Ti₄IrZn (P4/mmm, tetragonal) by DFT-r2SCAN -> avg. Bader vol. (Ti) 13.1 Å³, avg. Bader vol. (Ir) 22.6 Å³, avg. Bader vol. (Zn) 19.4 Å³